VTa4NbC6 (space group P-3m1, #164), neutral antisite vanadium on the tantalum sublattice (site 1 of 2), supercell size: 48 atoms; PBEsol; N(E) within ~0.4 eV of E_F 0.361 states/eV per atom
ZrFeZn4 (space group F-43m, #216), chromium on the iron site, 1-in-4 replacement; HSE12 (remark: doubtful: the moment doesn't fit the electron count, so bands are partly filled on this k-mesh); calculated ε(lowest unoccupied) − ε(highest occupied) 0.000 eV; total spin magnetic moment of the cell 5.5 μ_B; largest local magnetic moment (spin contribution) 3.463 μ_B